Calculated properties

Compound, Space group, Case, Method, Result
orthorhombic Ru3CuAl4, Cmmm, -, PET-OMat-S (machine-learned potential), bulk modulus K 170 GPa
tetragonal CdHgZn2S4, I-42m, -, PBEsol, volume per atom 22.0 Å3/atom
NbCu7, Fm-3m, on the lattice of CrCu7, MVS, density of states within about 0.2 eV of the Fermi energy 0.951 states/eV per atom
orthorhombic LuVPO, Pmma, on the lattice of LuVAsO, r²SCAN+D3(BJ), maximum local spin moment 2.083 μB
orthorhombic Zr2Rh4FeNi, Cmmm, -, PBEsol, volume per atom 14.5 Å3/atom
orthorhombic ZrTiTa2Nb4Ge4, Pmm2, -, r2SCAN, density 9.268 g cm⁻³; average nearest-neighbor distance ⟨dNN⟩ 2.666 Å; lattice parameter along the a axis 3.945 Å; unit-cell edge length b 7.194 Å; cell length c 7.343 Å; average nearest-neighbor distance at the 8-coordinate Nb site 2.716 Å
hexagonal PuGa2, P6/mmm, -, LDA, net magnetization 1.78 Bohr magnetons per atom
tetragonal TiMo2SiN2, P4mm, -, TM, density of states within about 0.2 eV of the Fermi energy 0.895 states/eV per atom
orthorhombic W3TaB4, Amm2, -, SCAN, computed band gap 0.00 eV
trigonal Mo3VSe3Te5, P3m1, at 6 GPa, r²SCAN+rVV10, volume per atom 21.4 Å3/atom
rhombohedral Nb8CuNi3Ga12, R-3m, -, BEEF-vdW, density of states within about 0.4 eV of the Fermi energy 0.491 states/eV per atom
orthorhombic TaV3Ni4, Pmm2, -, PET-OMat-S (machine-learned potential), heat of formation -0.18 eV/atom